Compound, Case, Functional, Remark, Initial-state O 1s core-level binding energy shift relative to the O average in the defect-free film [eV], Initial-state O 1s core-level binding energy shift relative to the same atom in the defect-free structure [eV]
am-InGaZnO4, "O atom (bonded to 2 In and 1 Ga; 2.99 Å from the defect) at interstitial H (charge -1; as a hydroxyl; nearest metals Ga at 2.2 Å, Ga at 2.5 Å, Ga at 2.7 Å, Zn at 2.8 Å and In at 3.0 Å)", r2SCAN, "not checked against measurements; a learned potential made the glass; metals trap two of the electrons, and in HSE06 such forms are almost never as stable as charge +1; includes a lasting rearrangement of the glass; without the cell's charged background, about 0.2 eV higher per unit of positive charge; with the core hole its sign may differ", -0.44, 0.05